Simulation summary

DFT-PBEsol predicts that neutral V<sub>H</sub> in AtBaH (space group P4/nmm) (24-atom cell, from the pure elements) has a formation enthalpy of 1.15 eV. PET-OMat-S+D3(BJ) (machine-learned potential) predicts that Pt<sub>3</sub>S<sub>5</sub>Se (space group Cm) (remark: doubtful: it relaxed to a cell whose proportions differ from the given one's by over 8%) has a frequency of the lowest Γ-point optical mode (negative values denote imaginary frequencies) of 87.33 cm^-1. DFT-r2SCAN gives In<sub>Sr</sub> in cubic double perovskite strontium aluminum tantalate (1 in 8) a net spin magnetization integrated over the cell of 1 Bohr magnetons and a maximum local spin moment of 0.474 Bohr magnetons. DFT-r2SCAN gives Fe<sub>6</sub>Ge<sub>6</sub>Mg(10-11) (space group P6/mmm) (11.3 Å film) a magnetization M of 1.11 μB per atom. DFT (LDA) gives Au<sub>2</sub>NiPd<sub>6</sub>Sn<sub>6</sub> (space group P3m1) a DOS within ~0.4 eV of E<sub>F</sub> of 0.407 states/eV per atom. DFT-HSE06 predicts that neutral V<sub>Sr</sub> in Ag<sub>4</sub>Al<sub>3</sub>Sr<sub>2</sub>Zn (space group P-4m2) (40-atom cell, from the pure elements) (remark: doubtful: it includes the strain energy of another functional's geometry) has a formation enthalpy of 3.07 eV. DFT-PBEsol gives Ga<sub>Zn</sub> in Cs<sub>2</sub>SiZn (space group Cmcm) (1 in 8) a calculated widest band gap in the vicinity of the Fermi level of 0.239 eV and a calculated gap between the highest occupied and lowest unoccupied levels of 0.000 eV. PET-OMAD-S (machine-learned potential) gives a neutral Hf vacancy (next to 6 Hf, 4 Ir and 4 Zn) in Hf4IrZn3 (space group Pmmm) (32-atom cell, from the pure elements) a formation enthalpy of 1.55 eV. DFT-r2SCAN gives Li<sub>Mg</sub> in InMgScZn (space group F-43m) (1 in 8) a substitutional energy of -0.44 eV. AM05 gives neutral V<sub>Al</sub> (13-fold site) in Al<sub>4</sub>Ir<sub>3</sub> (space group R-3m) (28-atom cell, Al-rich) (remark: doubtful: it includes the strain energy of another functional's geometry) a formation enthalpy of 3.70 eV. MACE-MPA-0+D3(BJ) (machine-learned potential) gives a neutral Sb vacancy in Al7P4Sb3 (space group R3) (42-atom cell, from the pure elements) a formation enthalpy of 2.72 eV. r2SCAN+rVV10 predicts that neutral Mo<sub>Al</sub> in Al<sub>2</sub>MoO<sub>9</sub>Sr<sub>3</sub> (space group P-3m1) (45-atom cell) has a net spin magnetization integrated over the cell of 3 Bohr magnetons and a maximum local spin moment of 0.729 Bohr magnetons. DFT-HSE06 gives Ba<sub>3</sub>Cl<sub>2</sub>Si(100) (space group Immm) (7.0 Å film) a calculated energy gap of 0.00 eV. PBEsol+DMFT predicts that MoS<sub>8</sub>TaV<sub>2</sub> (space group Imm2) has a max. long-lived d moment (PM state) of 0.524 Bohr magnetons, a largest unscreened (instantaneous) d-shell local moment of 1.821 Bohr magnetons and a mass enhancement m*/m of 1.417. vdW-DF-cx gives neutral O<sub>i</sub> in ordered In<sub>0.625</sub>Ga<sub>0.375</sub>P (space group Cm) (32-atom cell, from the pure elements) (remark: doubtful: it includes the strain energy of another functional's geometry) a formation enthalpy of -1.79 eV. optB88-vdW predicts that Zn<sub>Al</sub> in Al<sub>2</sub>NTi<sub>6</sub> (space group P-3m1) (1 in 6) (remark: doubtful: it includes the strain energy of another functional's geometry) has a substitutional energy of 0.63 eV. DFT-PBEsol gives Pd<sub>3</sub>Pt<sub>4</sub> (space group Immm) an atomic volume of 14.8 A^3/atom. PBEsol+SOC predicts that PdV(110) (space group P4/mmm) (7.5 Å film) has a work function of 4.44 eV. DFT-PBEsol predicts that La<sub>Pu</sub> in plutonium trihydride (space group P6<sub>3</sub>/mmc) (1 in 6) has a substitutional energy of -0.42 eV. DFT-r2SCAN gives Na substituting for Ca in cubic antiperovskite Ca3GeO (space group Pm-3m) (1 in 24) (remark: doubtful: a reported test of magnetic order or of stability may not show what is said of it) an average distance from the impurity site to the 2 nearest atoms of 2.387 angstrom. DFT-HSE06 predicts that Nb<sub>Ti</sub> in GeNTi<sub>2</sub> (space group P6<sub>3</sub>/mmc) (1 in 16) has a DOS within ~0.4 eV of E<sub>F</sub> of 0.438 states/eV per atom. DFT-PBEsol predicts that Au<sub>2</sub>CuSn<sub>3</sub> (space group C2/m) has a Debye temperature (elastic) of 194.5 K. DFT-r2SCAN gives CoCrHf (space group Amm2) a length of lattice vector a of 8.203 angstrom, a unit-cell parameter b of 4.933 angstrom and a lattice parameter c of 8.215 angstrom. GW (G0W0@PBEsol) predicts that HgS<sub>3</sub>Se<sub>3</sub>Zn<sub>5</sub> (space group Pmm2) has a calculated widest band gap in the vicinity of the Fermi level of 1.648 eV and a calculated gap between the highest occupied and lowest unoccupied levels of 1.648 eV.